{"formula": "α-cristobalite SiO2(101) with 4.9 single silanols per nm²", "case": "reaction O-SiH3* + H2O2 → O-SiH2(OOH)* + H2 (co-reactant's ligand exchange; following O-H* + SiH3(NiPr2) → O-SiH3* + HNiPr2; the grafted Si is bonded to one O of the surface), 1.63 nm² cell", "xc": "transition-state theory on r²SCAN+rVV10", "remark": "this method missed its lab check on barriers; a lower path may exist", "log10 r (r in s⁻¹ per free site), from the gas phase at 1 Torr and 100 °C": -5.9, "log10 r (r in s⁻¹ per free site), from the gas phase at 1 Torr and 200 °C": -4.7, "log10 r (r in s⁻¹ per free site), from the gas phase at 1 Torr and 300 °C": -4.0, "log10 r (r in s⁻¹ per free site), from the gas phase at 1 Torr and 400 °C": -3.4, "base-10 logarithm of the rate constant (s⁻¹) at 100 °C, with the adsorbed state as the initial state": -3.4, "base-10 logarithm of the rate constant (s⁻¹) at 200 °C, with the adsorbed state as the initial state": -0.4}
{"formula": "Si(111) surface with each topmost Si atom bonded to one H atom", "case": "etch step (*Si)3SiBr + Br2(g) → (*Si)2SiBr2 + *SiBr (Br2 breaking the Si-Si back bond), periodic slab with a lateral area of 1.15 nm²", "xc": "transition-state theory on HSE06-D3(BJ)//r²SCAN+rVV10", "remark": "r2SCAN+rVV10 missed its lab check on barriers; a lower path may exist", "log₁₀ of the barrier-crossing rate (s⁻¹ per free site) from the gas phase at 25 °C and 1 Torr": -17.5, "log₁₀ of the barrier-crossing rate (s⁻¹ per free site) from the gas phase at 250 °C and 1 Torr": -9.2, "log₁₀ of the barrier-crossing rate (s⁻¹ per free site) from the gas phase at 600 °C and 1 Torr": -4.6, "log10 of the forward rate constant (s⁻¹) at 25 °C, starting from the adsorbed reactant": -12.3, "log10 of the forward rate constant (s⁻¹) at 250 °C, starting from the adsorbed reactant": -1.8, "log10 of the forward rate constant (s⁻¹) at 600 °C, starting from the adsorbed reactant": 3.8}